Task: estimate the rev-vdW-DF2 result for the reaction CH2C* + O* → CHC* + OH* on the Ru(10-11) surface (remark: this method missed its lab check).
Answer: activation barrier with respect to the separately adsorbed reactants 1.29 eV

Q: What does RPBE//rev-vdW-DF2 give for the reaction H2* + F* → HF* + H* on Mo(110) (remark: probably too high; only an estimate, as no saddle converged)?
A: The activation barrier with respect to the separately adsorbed reactants is 0.54 eV.